## LiAgTa<sub>2</sub>S<sub>6</sub> (R3)
PBEsol results
formation energy: -0.80 eV/atom

## MoCr2Al (Fm-3m)
RPA@PBEsol results
remark: doubtful: it includes the strain energy of another functional's geometry
formation energy: -0.05 eV/atom

## beryllia (P4<sub>2</sub>/mnm)
r2SCAN results
formation energy: -3.00 eV/atom
lab value: BeO (bromellite, P63mc): formation enthalpy = -609.4 kJ/mol, or -3.158 eV/atom (298.15 K)

## LiScIrSb (F-43m)
r2SCAN results
formation energy: -0.91 eV/atom

## ZrTe (P-6m2)
r2SCAN+SOC results
formation energy: -1.04 eV/atom

## ordered Cs<sub>0.25</sub>K<sub>0.25</sub>Rb<sub>0.5</sub>MgSb (I4mm)
PET-OMAD-S (machine-learned potential) results
formation energy: -0.59 eV/atom

## BaAg<sub>2</sub>SiS<sub>2</sub>Te<sub>2</sub> (C2)
MS2 results
remark: doubtful: it includes the strain energy of another functional's geometry
formation energy: -0.71 eV/atom

## Cu<sub>2</sub>AlBSe<sub>4</sub> (I-4)
PET-OMAD-S (machine-learned potential) results
formation energy: -0.36 eV/atom

## SrLaF<sub>5</sub> (C2/c)
HSE06 results
formation energy: -4.18 eV/atom

## TiRhCuAl (F-43m)
AM05 results
formation energy: -0.61 eV/atom

## Mg<sub>5</sub>HgO<sub>6</sub> (C2/m)
MACE-MPA-0 (machine-learned potential) results
formation energy: -2.34 eV/atom

## Rb2IBrF2 (Cmcm)
rSCAN results
remark: doubtful: it includes the strain energy of another functional's geometry
formation energy: -1.99 eV/atom

## YSc2Ga2N5 (I4/mmm)
SOGGA11 results
formation energy: -0.90 eV/atom

## RbBaP (P6<sub>3</sub>/mmc)
HSE06 results
formation energy: -0.72 eV/atom

## BaBS<sub>3</sub> (P1)
PBEsol results
formation energy: -1.13 eV/atom

## Sc<sub>3</sub>Ru<sub>2</sub>Ni (P4/mmm)
HSE06 results
formation energy: -0.72 eV/atom

## Ca<sub>2</sub>LaNbO<sub>6</sub> (I4/m)
r2SCAN+D3(BJ)-ATM results
formation energy: -3.19 eV/atom

## CsMgCuSe2 (Cmme)
r2SCAN+SOC results
formation energy: -1.12 eV/atom

## Ag<sub>2</sub>CuAsS<sub>4</sub> (I-4)
r2SCAN results
formation energy: -0.21 eV/atom

## MgRuIn (Pmmm)
PET-OMat-S (machine-learned potential) results
formation energy: -0.04 eV/atom

## titanium tin carbide (R3m)
PET-OMat-S (machine-learned potential) results
formation energy: -0.73 eV/atom

## W2Re (Cmmm)
r2SCAN results
formation energy: 0.04 eV/atom

## Y5N4 (R-3m)
PET-OMAD-S (machine-learned potential) results
remark: doubtful: it includes the strain energy of another functional's geometry
formation energy: -1.66 eV/atom

## Sr<sub>2</sub>Cu<sub>2</sub>SSeF<sub>2</sub> (P4mm)
r2SCAN results
formation energy: -2.29 eV/atom

## MgZn5O6 (P3m1)
MACE-MPA-0+D3(BJ) (machine-learned potential) results
formation energy: -1.79 eV/atom

## MgSnAsSb (R3m)
TM results
formation energy: -0.20 eV/atom

## Tl<sub>2</sub>Se<sub>5</sub> (I4/m)
PET-OMAD-S (machine-learned potential) results
formation energy: -0.07 eV/atom

## ScTaB<sub>2</sub> (Amm2)
r2SCAN results
formation energy: -0.68 eV/atom

## Zr<sub>3</sub>Ta<sub>6</sub>BC<sub>2</sub> (C2/m)
HSE06 results
formation energy: -0.45 eV/atom

## tetragonal MoAgGa2 (P4/mmm, no. 123)
r2SCAN results
formation energy: 0.05 eV/atom

## Ca<sub>2</sub>InO<sub>3</sub>Cl (P4/nmm)
SCAN+rVV10 results
formation energy: -2.57 eV/atom

## CaSb2O6 (C2/m)
PBEsol results
formation energy: -1.82 eV/atom